DFT results

Compound, Space group, Theory, Remark, ΔE_mix vs. Pm Zn3AsClI2 and Pm Mg3AsClI2 [meV/atom]
AsClI2Mg2Zn, Pm, r2SCAN meta-GGA, doubtful: the cell and its end members may not have kept one structure, -33.57